Computed values

compound, symmetry, system, functional, remark, result
"wz-GaN:Zn,Ta with 4.17% Zn and 2.08% Ta as percentages of all cation sites", -, "stress-free, one quasi-random Ga45Zn2TaN48 cell", r2SCAN+rVV10, -, crystal density 6.257 g/cm³; effective frequency of polar phonons polarised perpendicular to c 546 cm-1; effective polar optical phonon frequency parallel to the c axis 520 cm-1
"ZrO2 with the monoclinic P21/c structure, Be acceptors on 3.12% of the cation sublattice, O-site vacancies (1.56%) providing charge compensation", -, "clamped to the polar phase's (111) plane at 0% biaxial strain, in its own lowest orientation, one quasi-random Zr31BeO63 cell", r2SCAN+rVV10, the monoclinic phase is strongly distorted, crystal density 5.638 g/cm³; effective polar-mode frequency 278 cm-1
polar orthorhombic (Pca21) HfO2 with Sr on 6.25% of the cation sites and compensating vacancies on 3.12% of the O sites, -, "(001) film at -2% biaxial strain, one quasi-random Hf30Sr2O62 cell", r2SCAN+rVV10, -, crystal density 10.341 g/cm³; effective polar-mode frequency 317 cm-1
solid Zn(C8H17N2)2 (C8H17N2 has SMILES C=C([N-]N(C)C)C(C)(C)C), -, "molecular crystal, space group P-1, 2 formula units per primitive cell", rev-vdW-DF2, -, calculated density 1.226 g/cm³
solid Ti2(C10H15N)2(NMe2)4 (C10H15N has SMILES [N-2]C12CC3CC(CC(C3)C1)C2), -, "molecular crystal, space group P21/c, 2 formula units per primitive cell", rev-vdW-DF2, -, calculated density 1.259 g/cm³; lattice repeat distance along the unique axis 18.299 Å
wurtzite ZnO alloyed with Mg at 16.7% of the cation sites, -, "(0001) film at +1% biaxial strain, one quasi-random Zn40Mg8O48 cell", r2SCAN+rVV10, -, crystal density 5.238 g/cm³; effective frequency of polar phonons polarised perpendicular to c 416 cm-1; effective polar optical phonon frequency parallel to the c axis 381 cm-1
tungsten carbide (WC), P-6m2, "chlorine atoms randomly occupying carbon lattice sites, 2.9 per 100 lattice sites, or 6% of the C sites", PBEsol, -, crystal density 15.6 g/cm³; ΔV/V0 vs. the defect-free crystal with equal site count (uncertainty ≥ 0.5 percentage points) 2.1 %
"Hf0.5Zr0.5O2 with the monoclinic P21/c structure, Gd acceptors on 6.25% of the cation sublattice, O-site vacancies (1.56%) providing charge compensation", -, "clamped to the polar phase's (001) plane at +2% biaxial strain, in its own lowest orientation, one quasi-random Hf15Zr15Gd2O63 cell", r2SCAN+rVV10, -, crystal density 7.882 g/cm³; effective polar-mode frequency 342 cm-1
solid Al(hmds)(C7H13N)H2 (C7H13N has SMILES C1CN2CCC1CC2), -, "molecular crystal, space group P21/c, 4 formula units per primitive cell, hypothetical packing copied from the Ga analogue", rev-vdW-DF2, -, calculated density 1.115 g/cm³; lattice repeat distance along the unique axis 14.538 Å
monoclinic (P21/c) HfO2 where Gd and Ce occupy 6.25% and 3.12% of the cation sites and compensating vacancies occupy 1.56% of the O sites, -, "stress-free, one quasi-random Hf29Gd2CeO63 cell", r2SCAN+rVV10, -, crystal density 9.892 g/cm³; effective polar-mode frequency 332 cm-1
amorphous WN, -, without spin, PBEsol on rescaled r2SCAN cells, not checked against measurements; a learned potential made the glass, volumetric mass density 14.17 g/cm³
monoclinic P21/c phase of HfO2 with 25% of its cations replaced by Zr plane by plane in adjacent cation planes normal to a of the polar phase, -, "stress-free, Hf24Zr8O64 cell", r2SCAN+rVV10, -, crystal density 9.098 g/cm³; effective polar-mode frequency 347 cm-1
tetragonal (P42/nmc) ZrO2 with La on 6.25% of the cation sites and compensating vacancies on 1.56% of the O sites, -, "clamped to the polar phase's (111) plane at -1% biaxial strain, in its own lowest orientation, one quasi-random Zr30La2O63 cell", r2SCAN+rVV10, -, crystal density 6.103 g/cm³; effective polar-mode frequency 146 cm-1
solid C8H24O12Si8 (SMILES C[Si]12O[Si]3(C)O[Si]4(C)O[Si](C)(O1)O[Si]1(C)O[Si](C)(O2)O[Si](C)(O3)O[Si](C)(O4)O1), -, "molecular crystal, space group R-3, 1 formula unit per primitive cell", rev-vdW-DF2, -, calculated density 1.571 g/cm³; lattice constant a 12.345 Å; lattice constant c 12.904 Å; lowest zone-centre optical phonon wavenumber 35 cm-1
tetragonal (P42/nmc) HfO2:Al with Al at a cation-site fraction of 12.5% and compensating V_O at an O-site fraction of 3.12%, -, "clamped to the polar phase's (001) plane at -2% biaxial strain, in its own lowest orientation, one quasi-random Hf28Al4O62 cell", r2SCAN+rVV10, "the tetragonal cell is distorted, and is tetragonal only on average", crystal density 9.674 g/cm³; effective polar-mode frequency 252 cm-1
"wz-AlN:In,Gd with 12.5% In and 12.5% Gd as percentages of all cation sites", -, "stress-free, one quasi-random Al36In6Gd6N48 cell", r2SCAN+rVV10, -, crystal density 4.808 g/cm³; effective frequency of polar phonons polarised perpendicular to c 580 cm-1; effective polar optical phonon frequency parallel to the c axis 514 cm-1